{"compound": "a parallel bilayer of MoSi2N4 sliding from AbBcBbA BcCaCcB to AbBcBbA CaAbAaC stacking", "system": "under a vertical pressure of 2 GPa, sites lettered from the bottom, anions in capitals", "method": "r²SCAN+rVV10", "remark": "not checked against measurements", "2D elastic stiffness constant C11 of the monolayer [N/m]": 579.1, "2D elastic stiffness constant C12 of the monolayer [N/m]": 167.3}
{"compound": "parallel-stacked AlSe bilayer (GaSe structure) along the AbbA BccB → AbbA CaaC sliding path", "system": "stacking listed bottom to top, anions in uppercase", "method": "r²SCAN+rVV10", "remark": "not checked against measurements", "2D elastic stiffness constant C11 of the monolayer [N/m]": 82.7, "2D elastic stiffness constant C12 of the monolayer [N/m]": 20.6}
{"compound": "an antiparallel bilayer of Bi2Se3 sliding from AbCaB CbAcB to AbCaB AcBaC stacking", "system": "sites lettered from the bottom, anions in capitals", "method": "DFT-LDA", "remark": "not checked against measurements", "2D elastic stiffness constant C11 of the monolayer [N/m]": 69.8, "2D elastic stiffness constant C12 of the monolayer [N/m]": 19.3}